r²SCAN+SOC run on trigonal InBP2 (P3m1) finished: DOS near E_F (about ±0.2 eV) = 0.060 states/eV per atom
PBEsol run on HfC (P63/mmc) finished: DOS near E_F (about ±0.2 eV) = 0.084 states/eV per atom
PBEsol run on InGaSbBi (R3m), (11-20) surface, 6.8 Å film finished: DOS near E_F (about ±0.2 eV) = 0.118 states/eV per atom
r2SCAN run on Y2Mn2AlSb (Amm2) finished: DOS near E_F (about ±0.2 eV) = 0.511 states/eV per atom, spin polarization near the Fermi level = -28.94 %, maximum local spin moment = 3.618 μ_B